DFT results

a collision-limit estimate on CCSD(T)//PBE0-D3(BJ) run on gas-phase reaction Zr(NH2)2(NMe2)2 → Zr(NH2)2(NMe2) + NMe2 (remark: not checked against measurements) finished: common logarithm of an upper bound on the high-pressure-limit rate constant in s⁻¹ at 200 °C = -21.3, common logarithm of an upper bound on the high-pressure-limit rate constant in s⁻¹ at 300 °C = -14.2, common logarithm of an upper bound on the high-pressure-limit rate constant in s⁻¹ at 400 °C = -9.3
a collision-limit estimate on CCSD(T)//PBE0-D3(BJ) run on gas-phase reaction GaEt3(SMe2) → GaEt3 + Me2S (remark: not checked against measurements) finished: common logarithm of an upper bound on the high-pressure-limit rate constant in s⁻¹ at 200 °C = 11.9, common logarithm of an upper bound on the high-pressure-limit rate constant in s⁻¹ at 300 °C = 12.9